DFT results

ordered RbSr0.5Ca0.5Cl3 (space group P2_1/c, monoclinic) | r²SCAN+rVV10 | mean Rb Bader volume 28.7 Å3 | mean Sr Bader volume 18.3 Å3 | mean Ca Bader volume 12.9 Å3 | mean Cl Bader volume 36.5 Å3
Rb3MgH5 (space group I4/mcm) | r²SCAN with spin–orbit coupling | VB spin splitting 0.00 meV | valence-band spin-splitting coefficient α 0.00 eV Å | spin splitting ΔCB 0.00 meV | linear spin-splitting coefficient of the conduction band 0.00 eV Å
Sn2OF5 (space group C2/m, monoclinic) | r²SCAN shifted to the HSE06 gap | absorption threshold for vertical transitions at α = 1 μm⁻¹ 3.94 eV | calculated optical absorption onset relative to Eg 0.62 eV | absorption threshold for vertical transitions at α = 10 μm⁻¹ 4.47 eV | linear absorption coefficient (direct transitions, 589 nm) 0.00 per μm | theoretical maximum power conversion efficiency of a 0.5 μm thick solar cell from direct absorption 0.0 %
Y2Ni15Zn2 (space group R-3m) | DFT (r2SCAN) | ρ × λ (worst axis) 15.8 ×10⁻¹⁶ Ω m² | transport spin polarization Pt 50 %
NiSbSe (space group Pmn2_1, orthorhombic) | DFT (r2SCAN) | intraband plasma frequency 3.89 eV | RMS Fermi velocity 4.71 ×10⁵ m/s | figure of merit ρ0λ 16.4 ×10⁻¹⁶ Ω m² | min. plasma freq. 3.54 eV | maximum plasma energy ħω_p 4.13 eV | best-axis ρλ 14.7 ×10⁻¹⁶ Ω m²
Tl2Pb3USe6 (space group C2/m, monoclinic) | r²SCAN+rVV10 | magnetic moment per atom 0.0 μB/atom
ordered Zr1.5Ti0.5Zn (space group P4/mmm, tetragonal) | DFT (r2SCAN) | elastic tensor component C11 134 GPa | elastic tensor component C12 89.3 GPa | elastic tensor component C13 93.1 GPa | elastic tensor component C33 125 GPa | elastic tensor component C44 56.8 GPa | elastic tensor component C66 46.8 GPa
La8Ir5Ag (space group I-4) | DFT (r2SCAN) | distance between the nearest lanthanum and iridium atoms 2.81 Å | distance between the nearest lanthanum and silver atoms 3.06 Å
CePdIn2 (space group Cmcm, orthorhombic) | DFT (r2SCAN) | n(In 5s) per atom summed over filled states 1.1 | In 5s-band center vs. EF (occupied states) -5.86 eV | n(In 5p) per atom summed over filled states 2.1 | In 5p-band center vs. EF (occupied states) -2.57 eV
Ca4DyO(BO3)3 (space group Cm) | DFT (r2SCAN) | electron effective mass in a direction tilted 6 degrees from the c axis 0.46 mₑ | me* along b 0.74 mₑ | effective electron mass at 6° to the a* axis 1.0 mₑ
C9H12N4O (space group P-1) | r²SCAN with spin–orbit coupling | VB spin splitting 0.00 meV | valence-band spin-splitting coefficient α 0.00 eV Å | spin splitting ΔCB 0.00 meV | linear spin-splitting coefficient of the conduction band 0.00 eV Å
C13H17NO3 (space group P-1, triclinic) | r²SCAN+rVV10 | zz component of the N electric-field-gradient tensor in its principal axis system -7.68 ×10²¹ V/m² | EFG asymmetry parameter η at the N site 0.30 | magnitude of e²qQ/h at the N site 3.80 MHz | highest NQR transition frequency for N 3.13 MHz